DFT results

We ran LDA on C7 Pb1 Si4 [P6̄] (at 2 GPa) and found that its V/N is 12.7 Å^3/atom.
When TaNbO5 [P2/m] (+0.5% biaxial strain in the (100) plane) is calculated with SevenNet-0 (machine-learned potential), the ΔE vs. the undeformed cell is 0.558 meV atom⁻¹ and the average in-plane normal stress (+ tensile, − compressive) is 1.368 GPa.
We ran r2SCAN+D3(BJ) on Al2 As1 Sb1 [P4̄m2] and found that its bulk modulus B0 is 67 GPa.
When Ge1 Si1 [Pmc2₁] is calculated with PBE, the bulk modulus B0 is 75 GPa.
We ran PBE+D3(BJ) on O8 Sn3 Zn2 [C2/m] (at 4.5 GPa) and found that its effective mass of electrons is 0.21 mₑ.
When B20 OsSi is calculated with LDA, the lowest q = 0 optical phonon frequency ν_opt (minus sign if imaginary) is 123.0 cm^-1.
When BaCa2PbO [P4/mmm] (+1% biaxial strain in the (100) plane) is calculated with PBE, the lowest q = 0 optical phonon frequency ν_opt (minus sign if imaginary) is 38.25 cm^-1.
When fluorite TiO₂ [Fm3̄m] is calculated with PBE, the effective mass of electrons is 0.73 mₑ. In the lab, TiO2 (anatase, I41/amd) shows an electron mass of 1 m_e (single crystal).
When Si5 Sn1 [Imm2] is calculated with GFN1-xTB (tight binding), the G_VRH is 39.18 GPa and the Hill-averaged Young's modulus is 101.8 GPa.
When Ag1 Cu2 Ge1 [F4̄3m] (at 6 GPa) is calculated with r2SCAN, the V/N is 13.6 Å^3/atom.
When HfZr3O8 [P-42m] (-3% biaxial strain in the (110) plane, other dimensions held) is calculated with PBEsol, the ΔE vs. the undeformed cell is 29.72 meV atom⁻¹ and the average in-plane normal stress (+ tensile, − compressive) is -14.95 GPa.
When O8 Ti3 V1 [Cm] (-0.5% biaxial strain in the (001) plane) is calculated with PBE, the V/N is 11.5 Å^3/atom.
When As1 Bi1 Ni2 [P6̄m2] (-0.75% biaxial strain in the (0001) plane) is calculated with PET-MAD-S 1.6 (machine-learned potential), the ΔE vs. the undeformed cell is 0.781 meV atom⁻¹ and the average in-plane normal stress (+ tensile, − compressive) is -0.972 GPa.
When wurtzite AlSb is calculated with HSE06, the calculated bandgap is 1.60 eV. Experiment gives AlSb (F-43m) a band gap of 1.63 eV (300 K, bulk).
We ran LAK on MgZnCl4 [P-4m2] (remark: doubtful: it includes the strain energy of another functional's geometry) and found that its ΔHf is -1.82 eV per atom.
When Hg1 Mg1 Se2 [P3m1] is calculated with vdW-DF-cx, the calculated bandgap is 0.45 eV.